Calculated properties

r2SCAN run on (0001)-oriented Al3Lu surface (P6_3/mmc, hexagonal), thickness t = 6.9 Å finished: surface energy per unit area = 1.29 J/m²